First-principles data

## HfNbN2 in P-6m2
PET-MAD-S 1.6 (machine-learned potential) results
cell volume per atom: 11.1 Å^3/atom

## strontium chloride (SrCl₂) in Pnnm
PBEsol results
formation energy: -2.52 eV atom⁻¹
experiment: SrCl2 (cubic, Fm-3m): formation enthalpy -828.9 kJ/mol (298 K)